Within r2SCAN with half a core hole, an O atom (neighbours Zn at 1.96 Å (which has 4 O), In at 2.03 Å (4 O), In at 2.07 Å (5 O)) in amorphous phase of In-Ga-Zn-O with 1:1:2 cation stoichiometry (defect-free, quenched sample 8, 1 eV broadening, energy scale calibrated to ZnO's measured peak) (remark: not checked against measurements; a learned potential made the glass) is found to have a σ_peak (O K-edge absorption, 1st of 3 peaks) of 0.84 Mb, an absolute height of the 2nd of 3 peaks in the oxygen K-edge absorption spectrum of 0.97 Mb and an O K-edge XANES peak cross-section (peak 3 of 3) of 0.43 Mb.
Within DFT (PBEsol), Nb_6 cluster on the clean TiC(100) surface (lowest form found, unreacted with the surface) (remark: the same calculation in r2SCAN+rVV10 missed its lab check; the program warned about an electronic state) is found to have a per-atom atomization energy of the supported cluster, to free atoms and the bare surface of 6.62 eV.
Within transition-state theory on HSE06//r2SCAN+rVV10 with r2SCAN+rVV10's prefactor, a single Mo adatom on monolayer 1T-SnS2 (remark: the same calculation in r2SCAN+rVV10 missed its lab check on barriers; assumes that the spin changes freely along the path) is found to have a k_hop per path along the easiest direction (T = 25 °C) of 3.3e-12 s⁻¹, a k_hop per path along the easiest direction (T = 100 °C) of 2.8e-07 s⁻¹, a k_hop per path along the easiest direction (T = 250 °C) of 0.12 s⁻¹ and a k_hop per path along the easiest direction (T = 400 °C) of 150 s⁻¹.
the reaction AlH3(N(CH3)3)* → AlH2(N(CH3)3)* + H* on Al/Rh-terminated RhAl(110) precovered with 3.0 PF3 per nm² (1.01 nm² cell) was studied in optB88-vdW//rev-vdW-DF2 (remark: the same calculation in rev-vdW-DF2 missed its lab check on clean surfaces' barriers), where its transition-state energy relative to the adsorbed reactant equals 0.07 eV, its transition-state energy referenced to the vapour-phase reactant equals -2.88 eV and its change in transition-state energy from the clean surface, with both energies relative to the gas equals 0.06 eV.